Relaxed structures from a DFT study of these cases:
- an O vacancy with added F near the interface of amorphous Al2O3 on amorphous SiO2
- an O vacancy near the interface of amorphous Al2O3 on amorphous SiO2

They can include metastable forms and reference structures, such as a clean host or a free molecule. Learned potentials proposed many of the starting structures, and made any amorphous part.

A periodic cell (Al52FO147Si35, net moment 1 μB), relaxed in HSE06:
235
Lattice="11 0 0 0 11 0 0 0 24.3453" pbc="T T T"
Al 5.351 1.005 0.136
Al 2.37 8.425 0.05
Al 2.498 2.916 0.15
O 2.87 6.347 0.204
Si 7.117 7.424 0.258
O 1.04 1.964 0.377
Si 8.881 5.157 0.417
O 4.172 8.72 0.358
O 4.072 2.165 0.516
Al 5.983 4.829 0.597
O 2.358 10.3 0.611
Al 0.857 0.228 0.768
Al 10.508 2.812 0.858
O 7.632 4.361 1.145
O 9.447 1.532 1.204
O 6.057 6.553 1.185
Al 9.84 7.767 1.232
O 8.083 8.315 1.254
O 9.545 6.043 1.638
Al 3.818 10.025 1.613
O 5.128 0.199 1.744
O 1.864 8.005 1.701
O 2.639 3.704 1.772
Al 2.384 6.325 1.937
O 5.427 4.111 2.084
Al 4.166 2.946 2.19
O 10.916 3.552 2.405
O 0.605 10.871 2.514
Al 8.496 1.276 2.584
O 10.515 8.532 2.598
Al 7.406 9.104 2.834
O 7.48 10.847 2.793
O 1.19 5.537 2.945
Al 5.434 6.784 2.924
Al 1.249 9.202 2.874
Al 7.122 4.118 3.002
Al 10.319 5.155 2.984
O 5.803 8.467 2.961
O 7.072 2.279 3.104
Al 1.517 3.688 3.193
O 3.689 6.436 3.182
O 3.062 9.883 3.187
Al 5.917 0.867 3.273
O 4.407 1.99 3.642
O 8.754 4.398 3.676
Al 0.307 0.89 3.928
O 1.653 2 3.882
O 6.361 5.619 3.928
O 9.584 1.37 3.981
O 8.388 8.402 4.082
O 10.163 6.273 4.316
Al 10.194 8.001 4.333
O 2.754 4.065 4.443
O 0.976 8.562 4.511
Al 3.851 10.303 4.695
O 5.537 10.848 4.707
Al 3.046 5.747 4.77
Al 3.14 2.334 4.999
Al 9.113 5.197 5.328
Al 9.411 2.367 5.432
O 10.89 3.277 5.429
O 0.21 10.921 5.454
O 2.958 0.535 5.606
O 3.597 8.805 5.613
O 4.413 5.695 5.817
Al 6.218 5.948 5.764
Al 7.885 8.219 5.787
Al 1.907 8.335 5.94
O 8.368 3.648 6.04
O 7.991 6.397 5.986
O 2.018 6.593 6.102
O 7.966 10.038 6.11
Al 6.499 0.027 6.249
O 6.103 7.736 6.192
O 9.825 8.331 6.181
Al 9.671 10.438 6.468
Al 1.551 0.145 6.601
O 6.548 1.657 6.658
O 3.55 2.955 6.696
O 10.297 5.471 6.697
O 9.437 1.245 6.776
Al 4.726 8.538 6.927
Al 0.012 3.939 7.013
O 6.111 4.589 7.004
Al 7.118 3.167 7.15
Al 4.362 4.54 7.267
O 1.718 9.497 7.3
O 5.628 9.994 7.324
Al 9.854 6.894 7.604
O 1.278 1.492 7.694
O 1.583 4.239 7.672
Al 1.907 5.942 7.81
O 10.323 10.539 8.114
Al 2.532 2.806 8.25
Al 10.51 1.364 8.31
O 3.593 5.892 8.329
O 10.135 3.164 8.365
O 0.517 6.873 8.47
O 9.043 8.201 8.612
O 3.94 8.787 8.554
O 8.698 5.793 8.721
O 7.376 3.337 8.947
O 4.279 3.641 8.993
Al 2.273 9.329 9.06
Al 5.591 9.608 9.053
Al 8.972 4.134 9.298
Al 7.872 7.199 9.428
Al 10.189 9.329 9.378
F 7.188 10.421 9.436
O 6.271 7.984 9.625
O 4.994 0.146 9.76
Al 5.865 3.681 9.838
O 1.968 2.695 9.951
O 2.37 10.813 10.036
Al 3.769 5.338 10.13
O 10.78 1.068 10.151
O 1.838 5.396 10.184
Al 0.757 6.809 10.26
O 5.665 5.306 10.397
O 2.001 8.087 10.385
Al 6.554 0.724 10.586
Al 1.539 1.226 10.819
O 8.203 1.247 10.844
O 9.477 9.908 10.827
O 9.708 4.215 10.87
Si 9.559 0.461 11.139
O 5.905 2.459 11.142
O 7.846 6.81 11.131
Al 3.949 10.805 11.141
O 4.084 6.83 11.185
Al 5.931 6.967 11.217
O 10.38 7.31 11.165
Al 1.6 3.931 11.298
O 3.372 4.118 11.739
Si 3.011 7.931 11.697
O 3.734 9.295 11.924
O 5.767 10.939 11.979
O 3.049 0.955 12.117
Si 9.11 7.127 12.149
O 0.923 2.363 12.18
O 7.574 4.027 12.31
Si 9.159 4.335 12.382
O 0.945 4.976 12.575
O 10.072 0.692 12.656
Si 6.431 2.988 12.652
O 6.085 7.766 12.782
O 2.09 7.363 12.874
O 9.301 5.796 13.03
O 8.639 8.287 13.163
Si 10.743 2.023 13.282
Si 3.71 3.998 13.341
O 9.752 3.258 13.396
O 5.313 3.854 13.426
Si 6.085 0.25 13.533
O 6.858 1.691 13.521
Si 1.661 5.963 13.602
Si 3.232 1.079 13.745
Si 7.13 8.426 13.801
O 3.103 2.66 14.044
O 3.058 5.26 14.115
O 6.913 10.026 14.123
O 4.654 0.496 14.236
O 2.129 0.183 14.493
O 0.119 1.707 14.808
O 0.66 6.379 14.774
O 7.066 7.734 15.26
Si 1.026 0.634 15.589
O 0.211 10.384 16.148
Si 10.972 6.526 16.207
O 10.337 8 16.428
O 9.79 5.444 16.452
O 1.77 1.353 16.8
Si 6.863 7.847 16.85
O 5.392 7.299 17.238
O 1.131 6.305 17.294
Si 10.675 9.343 17.256
O 7.082 9.422 17.3
O 8.151 1.189 17.599
O 7.784 6.731 17.572
O 1.701 3.773 17.679
Si 8.829 5.525 17.761
O 8.183 4.02 17.946
O 3.211 8.343 17.927
Si 1.849 2.243 18.117
O 9.432 9.972 18.051
Si 7.955 10.591 18.069
Si 1.854 5.263 18.266
O 3.411 5.709 18.282
Si 4.216 7.125 18.297
O 0.716 8.995 18.425
Si 8.005 2.526 18.579
O 3.287 2.008 18.822
O 9.735 6.065 18.997
Si 2.202 9.004 18.991
O 0.738 1.739 19.204
O 6.52 2.293 19.218
O 2.607 10.522 19.253
O 7.27 10.771 19.537
O 1.105 5.254 19.711
O 9.05 2.442 19.837
O 4.718 7.271 19.849
Si 3.318 0.8 19.9
Si 6.325 0.956 20.133
O 4.82 0.419 20.201
Si 10.661 5.746 20.286
O 2.34 8.123 20.344
Si 0.796 1.412 20.805
O 9.721 4.706 21.079
Si 3.664 7.525 21.062
O 2.384 1.249 21.17
Si 9.571 3.137 21.218
O 10.978 0.118 21.288
O 10.975 6.842 21.394
O 6.621 1.328 21.645
O 0.064 2.616 21.583
O 3.37 6.203 21.927
O 4.303 8.63 22.051
O 9.921 8.989 22.121
O 8.546 2.837 22.424
Si 10.11 10.525 22.535
Si 0.003 7.884 22.613
O 8.678 0.238 22.72
Si 7.705 1.512 22.808
O 1.513 8.363 22.926
O 2.491 4.074 23.257
Si 3.422 5.374 23.31
Si 5.041 9.157 23.352
O 5.107 10.727 23.377
O 6.454 8.378 23.526
O 4.952 4.921 23.61
O 7.989 6.239 23.888
O 10.833 10.532 23.959
O 10.476 7.382 24.054
O 6.876 1.727 24.172
O 9.979 4.166 24.231

A periodic cell (Al52FO147Si35, net moment 1 μB), relaxed in HSE06:
235
Lattice="11 0 0 0 11 0 0 0 24.3453" pbc="T T T"
Al 5.387 0.978 0.15
Al 2.439 8.418 0.06
Al 2.559 2.918 0.156
O 2.926 6.316 0.211
Si 7.179 7.391 0.242
O 4.246 8.664 0.332
O 1.116 1.954 0.406
Si 8.947 5.13 0.428
O 4.119 2.152 0.525
Al 6.051 4.803 0.597
O 2.475 10.261 0.653
Al 0.987 0.208 0.779
Al 10.575 2.794 0.878
O 9.483 1.541 1.203
O 7.699 4.331 1.154
O 6.138 6.522 1.194
Al 9.896 7.746 1.229
O 8.146 8.305 1.215
O 9.599 6.024 1.652
O 1.942 7.984 1.71
Al 3.956 9.909 1.673
O 5.174 0.186 1.757
O 2.7 3.719 1.778
Al 2.448 6.302 1.942
O 5.489 4.085 2.08
Al 4.22 2.936 2.195
O 10.98 3.546 2.425
O 0.691 10.866 2.521
Al 8.538 1.263 2.578
O 10.59 8.519 2.58
O 5.795 8.516 2.8
Al 7.436 9.1 2.775
O 7.524 10.837 2.781
Al 5.493 6.803 2.933
Al 1.328 9.188 2.881
Al 7.164 4.097 3.007
Al 10.365 5.141 3.007
O 1.249 5.541 2.977
O 7.122 2.261 3.13
Al 1.585 3.697 3.205
O 3.75 6.439 3.192
O 3.13 9.838 3.224
Al 5.955 0.853 3.278
O 4.459 1.996 3.656
O 8.795 4.372 3.696
Al 0.368 0.89 3.925
O 1.709 2.013 3.907
O 6.405 5.6 3.93
O 9.636 1.334 3.969
O 8.422 8.346 3.992
O 10.189 6.254 4.341
Al 10.242 7.988 4.304
O 2.835 4.083 4.449
O 1.021 8.546 4.511
Al 3.897 10.249 4.746
O 5.569 10.822 4.694
Al 3.064 5.779 4.778
Al 3.194 2.34 5.007
Al 9.128 5.166 5.341
Al 9.421 2.32 5.422
O 10.897 3.231 5.45
O 0.29 10.9 5.445
O 3.032 0.532 5.631
O 6.134 7.798 5.731
Al 7.92 8.219 5.698
O 3.587 8.773 5.679
Al 6.246 5.965 5.756
O 4.408 5.827 5.883
Al 1.896 8.323 5.977
O 8.004 10.031 6.037
O 8.374 3.594 6.06
O 8.042 6.395 6.067
O 1.967 6.572 6.095
O 9.848 8.388 6.109
Al 6.521 10.963 6.231
Al 9.731 10.359 6.393
Al 1.615 0.151 6.589
O 9.502 1.168 6.74
O 6.559 1.579 6.705
O 3.507 2.988 6.714
O 10.293 5.415 6.722
O 6.065 4.517 6.915
Al 4.847 8.315 6.856
Al 10.946 3.858 7.049
Al 7.085 3.121 7.145
Al 4.326 4.588 7.279
O 5.668 9.855 7.254
O 1.677 9.511 7.351
Al 9.697 6.782 7.636
O 1.265 1.435 7.727
O 1.493 4.212 7.721
Al 1.764 5.93 7.781
O 10.145 10.409 8.158
Al 10.493 1.26 8.307
Al 2.495 2.821 8.262
O 3.448 5.871 8.342
O 10.08 3.049 8.394
O 0.397 6.927 8.439
O 8.665 8.041 8.461
O 3.977 8.752 8.522
O 8.681 5.652 8.761
O 7.295 3.304 8.967
O 4.232 3.652 9
Al 2.413 9.371 8.996
Al 5.578 9.552 8.983
F 7.414 10.329 9.049
Al 9.008 9.57 9.16
Al 8.937 4.018 9.344
Al 7.476 6.932 9.256
O 5.152 0.102 9.753
Al 5.8 3.736 9.843
O 6.198 8.154 9.877
O 1.91 2.714 9.962
O 2.454 10.861 9.959
Al 3.655 5.374 10.13
O 10.789 0.971 10.162
O 1.709 5.447 10.224
Al 0.635 6.867 10.208
O 1.848 8.214 10.288
O 5.573 5.369 10.386
Al 6.492 0.861 10.686
Al 1.542 1.223 10.812
O 8.185 1.167 10.758
O 9.381 9.852 10.799
O 9.688 4.095 10.909
Si 9.553 0.399 11.138
O 7.713 6.723 11.059
O 10.268 7.284 11.12
Al 3.978 10.806 11.12
O 5.85 2.518 11.18
O 3.953 6.88 11.152
Al 1.494 3.945 11.298
Al 5.824 7.036 11.285
Si 2.861 7.979 11.62
O 3.292 4.159 11.717
O 3.623 9.317 11.897
Si 8.977 7.095 12.048
O 5.706 10.986 12.016
O 3.052 0.973 12.079
O 0.869 2.315 12.189
O 7.535 4.027 12.336
Si 9.13 4.318 12.408
O 0.854 4.907 12.635
O 9.989 0.664 12.662
Si 6.365 3.045 12.707
O 1.904 7.366 12.746
O 5.967 7.74 12.881
O 9.231 5.804 12.992
O 8.521 8.277 13.062
Si 10.684 1.994 13.293
Si 3.627 4.058 13.32
O 9.696 3.233 13.433
O 5.235 3.921 13.436
O 6.791 1.723 13.543
Si 6.021 0.275 13.582
Si 1.558 5.988 13.568
Si 3.179 1.119 13.715
Si 7.076 8.423 13.813
O 3.038 2.702 14.007
O 2.989 5.338 14.073
O 6.845 10.033 14.134
O 4.589 0.542 14.262
O 2.071 0.21 14.436
O 0.042 1.664 14.821
O 0.599 6.44 14.759
O 7.119 7.757 15.282
Si 1.004 0.627 15.584
Si 10.951 6.539 16.214
O 0.244 10.357 16.171
O 9.775 5.451 16.463
O 10.317 8.004 16.481
O 1.774 1.364 16.767
Si 6.884 7.862 16.869
O 5.4 7.321 17.216
O 1.139 6.293 17.265
Si 10.688 9.343 17.297
O 7.106 9.437 17.319
O 8.157 1.204 17.619
O 7.784 6.742 17.608
O 1.717 3.767 17.67
Si 8.831 5.535 17.784
O 3.214 8.337 17.923
O 8.182 4.032 17.969
Si 1.865 2.236 18.1
O 9.456 10.002 18.081
Si 7.973 10.606 18.093
Si 1.868 5.262 18.246
O 3.425 5.707 18.249
Si 4.229 7.123 18.279
O 0.729 8.988 18.463
Si 8.017 2.539 18.605
O 3.307 1.991 18.792
O 9.752 6.069 19.01
Si 2.225 8.998 19.006
O 0.758 1.73 19.19
O 6.54 2.304 19.256
O 2.644 10.514 19.256
O 7.287 10.777 19.558
O 1.129 5.264 19.695
O 4.745 7.252 19.826
Si 3.343 0.803 19.894
O 9.075 2.459 19.851
O 4.842 0.442 20.228
Si 6.351 0.963 20.166
Si 10.692 5.755 20.291
O 2.381 8.115 20.354
Si 0.819 1.413 20.795
O 9.761 4.716 21.097
Si 3.714 7.517 21.058
O 2.407 1.262 21.156
Si 9.6 3.147 21.235
O 0.01 0.116 21.281
O 0.019 6.858 21.388
O 0.093 2.617 21.578
O 6.675 1.31 21.675
O 3.434 6.199 21.933
O 4.37 8.633 22.021
O 9.976 8.995 22.165
O 8.578 2.846 22.442
Si 0.062 7.879 22.626
Si 10.177 10.535 22.56
O 8.749 0.251 22.766
Si 7.754 1.51 22.841
O 1.574 8.354 22.938
O 2.559 4.057 23.247
Si 3.488 5.36 23.312
Si 5.11 9.126 23.337
O 5.193 10.694 23.387
O 6.514 8.324 23.492
O 5.018 4.909 23.611
O 8.057 6.202 23.886
O 10.945 10.555 23.959
O 10.544 7.35 24.059
O 6.91 1.72 24.196
O 10.058 4.149 24.245

A periodic cell (Al52FO147Si35, charge -1), relaxed in HSE06:
235
Lattice="11 0 0 0 11 0 0 0 24.3453" pbc="T T T"
Al 5.378 1.019 0.147
Al 2.382 8.509 0.068
Al 2.532 2.926 0.152
O 2.909 6.342 0.213
Si 7.159 7.456 0.302
O 1.07 1.977 0.387
Si 8.907 5.175 0.436
O 4.194 8.739 0.364
O 4.113 2.191 0.526
Al 6.021 4.869 0.621
O 2.411 10.346 0.631
Al 0.893 0.25 0.846
Al 10.535 2.83 0.871
O 9.497 1.532 1.219
O 7.661 4.381 1.164
O 6.089 6.587 1.212
Al 9.891 7.785 1.269
O 8.132 8.331 1.298
O 9.581 6.059 1.648
O 5.181 0.203 1.74
O 2.667 3.743 1.747
O 1.868 8.029 1.689
Al 3.867 10.034 1.651
Al 2.414 6.356 1.936
O 5.464 4.158 2.109
Al 4.194 3.003 2.194
O 10.937 3.59 2.395
Al 8.564 1.276 2.618
O 10.551 8.538 2.646
O 0.685 10.869 2.586
O 7.535 10.857 2.801
O 1.203 5.574 2.92
Al 7.46 9.117 2.9
Al 1.315 9.189 2.946
Al 7.148 4.141 3.043
Al 10.342 5.176 3.004
Al 5.464 6.803 2.965
O 5.858 8.479 2.999
O 7.132 2.292 3.119
Al 1.546 3.738 3.174
O 3.714 6.476 3.181
O 3.139 9.815 3.21
Al 5.951 0.888 3.274
O 4.469 2.03 3.61
O 8.783 4.408 3.688
O 1.664 2.073 3.867
Al 0.41 0.871 4.037
O 9.661 1.336 4.008
O 6.393 5.657 3.98
O 8.428 8.423 4.164
O 2.821 4.113 4.382
O 10.197 6.267 4.353
Al 10.246 7.995 4.386
O 1.012 8.542 4.566
O 5.606 10.85 4.688
Al 3.087 5.791 4.786
Al 3.933 10.196 4.767
Al 3.184 2.354 4.947
O 2.99 0.564 5.433
Al 9.412 2.366 5.43
O 10.845 3.341 5.422
Al 9.172 5.159 5.363
O 0.345 10.925 5.568
O 4.456 5.718 5.822
O 3.622 8.833 5.757
Al 6.242 6.013 5.856
Al 7.948 8.224 5.895
O 8.338 3.631 6.04
O 8.046 6.382 6.01
Al 1.996 8.347 6.003
O 2.007 6.569 6.087
Al 6.547 0.035 6.227
O 9.867 8.323 6.233
O 8.017 10.043 6.194
O 6.226 7.77 6.506
Al 9.778 10.439 6.459
O 3.554 3.011 6.634
O 6.521 1.673 6.664
O 10.338 5.438 6.748
Al 1.841 0.179 6.754
O 9.448 1.228 6.751
Al 0.034 3.872 7.059
O 6.107 4.639 7.096
Al 7.085 3.187 7.16
Al 4.326 4.575 7.261
O 1.548 9.426 7.408
O 5.572 10.196 7.375
O 1.126 1.562 7.638
Al 9.854 6.889 7.597
O 1.598 4.206 7.713
Al 1.842 5.932 7.768
Al 5.296 8.493 7.866
Al 4.215 0.008 8.194
Al 2.562 2.679 8.226
O 10.073 10.499 8.232
Al 10.462 1.331 8.316
O 3.532 5.935 8.333
O 10.086 3.114 8.386
O 0.476 6.914 8.47
O 8.742 8.101 8.507
O 8.733 5.658 8.719
O 3.892 9.15 8.766
O 7.315 3.288 8.979
O 4.224 3.659 8.985
Al 2.2 9.377 9.071
Al 8.931 9.667 9.226
Al 8.941 4.026 9.341
Al 7.689 6.92 9.265
O 6.078 7.62 9.287
F 7.317 10.389 9.356
O 4.949 0.524 9.726
Al 5.788 3.645 9.852
O 1.931 2.691 9.959
Al 3.683 5.32 10.098
O 2.277 10.803 10.105
O 10.765 1.055 10.187
O 1.764 5.405 10.212
Al 0.668 6.8 10.237
O 1.815 8.173 10.359
Al 6.54 0.744 10.524
O 5.571 5.249 10.466
Al 1.516 1.239 10.843
O 8.202 1.225 10.807
O 9.657 4.126 10.918
O 9.416 9.892 10.851
O 7.725 6.854 11.019
O 3.968 6.887 11.056
Al 5.809 6.957 11.107
O 10.286 7.252 11.121
Al 3.966 10.794 11.076
Si 9.562 0.452 11.169
O 5.901 2.468 11.181
Al 1.548 3.922 11.291
Si 2.906 7.976 11.623
O 3.316 4.12 11.748
O 3.636 9.322 11.925
O 5.759 10.879 11.881
O 3.072 0.974 12.079
Si 9.001 7.11 12.054
O 0.898 2.34 12.221
O 7.544 4.008 12.408
Si 9.124 4.315 12.425
O 0.879 4.934 12.595
O 10.018 0.695 12.698
Si 6.389 2.974 12.684
O 5.98 7.736 12.695
O 2.023 7.337 12.797
O 9.203 5.812 12.987
O 8.531 8.265 13.078
Si 10.716 2.021 13.319
Si 3.66 3.987 13.343
Si 6.037 0.204 13.452
O 6.819 1.636 13.497
O 9.745 3.272 13.464
O 5.26 3.822 13.463
Si 1.616 5.956 13.566
Si 3.206 1.073 13.7
Si 7.03 8.381 13.721
O 3.06 2.646 14.051
O 3.01 5.261 14.107
O 6.83 9.973 14.067
O 4.621 0.461 14.172
O 2.103 0.181 14.462
O 0.634 6.412 14.745
O 0.085 1.683 14.845
O 6.983 7.694 15.191
Si 1.036 0.627 15.59
Si 10.984 6.528 16.192
O 0.262 10.362 16.178
O 9.818 5.432 16.451
O 10.345 7.994 16.453
O 1.79 1.359 16.792
Si 6.857 7.84 16.786
O 5.394 7.322 17.24
O 7.125 9.417 17.216
O 1.164 6.303 17.256
Si 10.7 9.332 17.28
O 7.786 6.722 17.499
O 8.171 1.189 17.575
O 1.728 3.778 17.693
Si 8.838 5.534 17.743
O 8.197 4.026 17.941
O 3.224 8.367 17.951
Si 7.97 10.583 18.022
Si 1.875 2.243 18.112
O 9.451 9.976 18.052
Si 1.867 5.277 18.259
O 3.422 5.73 18.294
Si 4.23 7.146 18.31
O 0.726 8.981 18.463
Si 8.031 2.523 18.564
O 3.321 2 18.8
O 9.723 6.11 18.982
Si 2.216 9.012 19.027
O 0.775 1.739 19.211
O 6.553 2.281 19.215
O 2.606 10.533 19.296
O 7.258 10.739 19.476
O 1.094 5.294 19.69
O 9.088 2.442 19.81
Si 3.343 0.817 19.906
O 4.747 7.282 19.854
Si 6.356 0.933 20.115
O 4.842 0.425 20.2
Si 10.652 5.784 20.274
O 2.375 8.127 20.371
Si 0.839 1.451 20.822
O 9.707 4.728 21.037
Si 3.708 7.531 21.085
O 2.432 1.31 21.173
Si 9.586 3.158 21.193
O 0.054 0.16 21.354
O 10.971 6.861 21.401
O 6.699 1.259 21.622
O 0.089 2.669 21.558
O 3.416 6.204 21.935
O 4.363 8.635 22.06
O 9.975 9.029 22.132
O 8.553 2.855 22.385
Si 0.031 7.9 22.63
Si 10.181 10.55 22.594
O 8.758 0.276 22.772
Si 7.745 1.519 22.806
O 1.548 8.369 22.931
O 2.545 4.07 23.242
Si 3.465 5.379 23.329
Si 5.078 9.177 23.374
O 5.13 10.749 23.372
O 5 4.937 23.623
O 6.5 8.418 23.569
O 8.015 6.266 23.913
O 10.896 10.519 24.02
O 6.895 1.75 24.147
O 10.495 7.411 24.068
O 9.985 4.171 24.225

A periodic cell (Al52O148Si35), relaxed in r2SCAN:
235
Lattice="11 0 0 0 11 0 0 0 24.3453" pbc="T T T"
Al 2.508 8.417 0.111
Al 5.375 0.954 0.18
Al 2.597 2.941 0.181
O 2.963 6.276 0.216
Si 7.251 7.396 0.212
O 4.328 8.587 0.32
Si 9.027 5.135 0.434
O 1.189 1.942 0.464
O 4.141 2.167 0.576
Al 6.114 4.799 0.572
Al 1.145 0.18 0.83
O 2.607 10.195 0.765
Al 10.638 2.794 0.888
O 7.764 4.332 1.144
O 9.487 1.586 1.17
O 6.21 6.527 1.173
O 8.201 8.315 1.208
Al 9.96 7.75 1.265
O 9.651 6.024 1.684
O 1.982 7.923 1.742
O 5.207 0.157 1.772
O 2.718 3.791 1.8
Al 4.177 9.715 1.818
Al 2.478 6.226 1.945
O 5.533 4.113 2.067
Al 4.242 2.993 2.225
O 0.024 3.565 2.436
Al 8.567 1.287 2.555
O 10.645 8.534 2.616
O 0.787 10.844 2.561
O 5.756 8.575 2.677
Al 7.457 9.13 2.731
O 7.566 10.857 2.758
Al 5.513 6.812 2.891
Al 1.428 9.155 2.924
Al 7.202 4.114 2.997
O 7.151 2.279 3.136
Al 10.397 5.143 3.06
O 1.3 5.549 3.101
Al 5.965 0.88 3.249
O 3.791 6.427 3.178
Al 1.603 3.687 3.269
O 3.226 9.717 3.328
O 4.491 2.02 3.661
O 8.822 4.366 3.719
Al 0.397 0.851 3.947
O 9.684 1.363 3.939
O 6.441 5.636 3.902
O 1.717 2.004 3.972
O 8.422 8.377 3.972
Al 10.274 8.02 4.326
O 10.172 6.29 4.36
O 2.901 4.062 4.463
O 1.06 8.551 4.568
O 5.597 10.813 4.623
Al 3.035 5.785 4.762
Al 3.967 10.147 4.876
Al 3.237 2.314 5.032
Al 9.431 2.402 5.356
O 10.881 3.373 5.404
Al 9.122 5.211 5.371
O 0.285 10.887 5.479
O 6.114 7.849 5.633
O 3.067 0.49 5.667
Al 6.223 6.004 5.716
Al 7.889 8.242 5.662
O 4.393 5.848 5.869
O 3.633 8.697 5.864
Al 1.927 8.298 6.044
O 7.995 10.053 6.032
Al 6.538 0.022 6.126
O 8.369 3.641 6.07
O 8.007 6.433 6.071
O 1.933 6.541 6.106
O 9.838 8.392 6.141
Al 9.702 10.415 6.429
Al 1.624 0.146 6.61
O 9.521 1.243 6.677
O 6.544 1.621 6.657
O 3.513 2.98 6.738
O 10.269 5.489 6.764
O 6.052 4.567 6.92
Al 10.926 3.923 7.042
Al 5.008 8.242 7.024
Al 7.063 3.162 7.124
O 5.542 9.996 7.092
Al 4.305 4.624 7.267
O 1.647 9.514 7.407
Al 9.742 6.947 7.593
O 1.238 1.444 7.729
O 1.484 4.229 7.716
Al 1.745 5.949 7.805
O 5.98 7.354 8.237
O 9.938 10.505 8.218
Al 10.443 1.306 8.313
Al 2.465 2.826 8.272
O 3.437 5.926 8.349
O 10.054 3.097 8.377
O 0.405 7.01 8.428
O 8.647 8.127 8.466
O 8.63 5.678 8.742
O 4.014 9.012 8.762
Al 5.397 10.105 8.788
O 7.242 3.31 8.951
O 4.169 3.701 9.018
Al 7.437 6.936 9.022
Al 2.351 9.439 9.066
Al 8.732 9.692 9.231
Al 8.883 4.038 9.313
O 7.04 10.268 9.436
O 4.9 0.512 9.7
Al 5.736 3.619 9.867
O 1.847 2.777 9.967
O 2.312 10.916 10.012
Al 3.613 5.35 10.118
O 10.749 1.059 10.18
O 1.662 5.5 10.194
Al 0.579 6.926 10.199
O 1.824 8.229 10.322
O 5.529 5.226 10.528
Al 6.54 0.717 10.559
Al 1.463 1.302 10.841
O 8.178 1.296 10.778
O 7.424 7.12 10.849
O 9.342 9.941 10.834
O 9.626 4.132 10.886
O 10.119 7.342 10.986
O 3.981 6.91 11.129
Al 3.894 10.911 11.091
Si 9.52 0.491 11.162
O 5.811 2.441 11.189
Al 1.403 4.017 11.292
Al 5.755 6.693 11.529
Si 2.88 8.025 11.62
O 3.199 4.195 11.737
Si 8.805 7.258 11.885
O 3.617 9.381 11.876
O 5.673 10.926 11.924
O 2.951 1.032 12.092
O 0.808 2.438 12.215
O 7.458 3.992 12.339
Si 9.029 4.378 12.364
O 0.75 5.06 12.581
O 9.946 0.783 12.697
Si 6.301 2.971 12.686
O 8.948 5.924 12.787
O 1.957 7.42 12.782
O 8.393 8.385 12.969
O 5.936 7.488 13.052
Si 10.627 2.123 13.328
Si 3.56 4.045 13.334
O 5.171 3.881 13.411
Si 5.923 0.216 13.505
O 6.72 1.653 13.541
O 9.67 3.401 13.459
Si 1.519 6.048 13.57
Si 3.083 1.129 13.725
Si 7.024 8.37 13.867
O 2.965 2.71 14.054
O 2.916 5.329 14.086
O 6.649 9.947 14.138
O 4.494 0.504 14.19
O 1.96 0.243 14.454
O 0.55 6.5 14.761
O 10.996 1.794 14.86
O 7.252 7.76 15.34
Si 0.915 0.7 15.612
Si 10.942 6.583 16.241
O 0.105 10.451 16.192
O 9.77 5.49 16.501
O 10.307 8.046 16.521
O 1.728 1.374 16.811
Si 6.933 7.88 16.919
O 5.431 7.34 17.194
O 1.147 6.325 17.272
Si 10.672 9.391 17.336
O 7.13 9.461 17.361
O 8.203 1.219 17.704
O 1.711 3.79 17.68
O 7.802 6.764 17.705
Si 8.86 5.558 17.851
O 3.251 8.371 17.92
O 8.228 4.049 18.047
Si 1.853 2.261 18.137
Si 1.885 5.288 18.247
O 3.446 5.727 18.214
O 9.461 9.989 18.203
Si 7.988 10.62 18.17
Si 4.257 7.142 18.262
O 0.778 9.048 18.442
Si 8.056 2.556 18.69
O 3.304 2.016 18.817
Si 2.264 9.028 19.012
O 9.805 6.092 19.06
O 0.755 1.776 19.25
O 6.573 2.329 19.332
O 2.689 10.537 19.297
O 7.278 10.782 19.622
O 1.182 5.288 19.719
O 4.771 7.252 19.811
Si 3.36 0.841 19.938
O 9.1 2.472 19.948
Si 6.376 0.988 20.245
O 4.855 0.507 20.311
Si 10.75 5.773 20.339
O 2.404 8.12 20.349
Si 0.831 1.434 20.854
Si 3.744 7.521 21.051
O 2.423 1.294 21.201
O 9.822 4.737 21.157
O 0.042 0.114 21.317
Si 9.624 3.173 21.33
O 0.083 6.887 21.424
O 6.739 1.31 21.749
O 0.107 2.612 21.683
O 3.46 6.201 21.926
O 4.425 8.635 21.998
O 10.024 9.009 22.258
O 8.585 2.895 22.535
Si 10.243 10.556 22.635
Si 0.136 7.896 22.676
O 8.825 0.291 22.863
Si 7.796 1.529 22.936
O 1.652 8.376 22.972
O 2.612 4.037 23.233
Si 3.533 5.351 23.302
Si 5.158 9.11 23.327
O 5.222 10.682 23.392
O 6.586 8.33 23.46
O 5.074 4.912 23.587
O 8.148 6.209 23.876
O 0.062 10.577 24.009
O 10.637 7.338 24.108
O 6.908 1.717 24.269
O 10.159 4.172 24.255
